{"formula": "amorphous indium-zinc oxide (1:3 In:Zn)", "case": "O atom (bonded to 3 In and 2 Zn; 2.60 Å from the defect) at an O vacancy holding two H (charge 0; as two H on metals; the missing O was bonded to 1 In and 3 Zn; nearest metals Zn at 2.1 Å, Zn at 2.1 Å, Zn at 2.3 Å, In at 2.3 Å and Zn at 3.2 Å)", "xc": "r²SCAN", "remark": "not checked against measurements; a learned potential made the glass; with the core hole its sign may differ", "ΔEB(O 1s, initial state) with respect to the pristine-film O average [eV]": -0.05, "initial-state O 1s core-level shift (CLS) from the same atom's binding energy in the pristine structure [eV]": -0.20}